First-principles data

harmonic transition-state theory on optB88-vdW//rev-vdW-DF2 gives the reaction cyclo[CH(O)CHCHCHCH]* → (Cp)* + O* on Ir(100) (remark: the same calculation in rev-vdW-DF2 missed its lab check on barriers) a log10 of the forward rate constant in s⁻¹ (200 °C) of 7.5, a log10 of the forward rate constant in s⁻¹ (300 °C) of 8.5, a log10 of the forward rate constant in s⁻¹ (400 °C) of 9.2 and a log10 of the backward rate constant in s⁻¹ (300 °C, per site at unit coverages) of 0.3.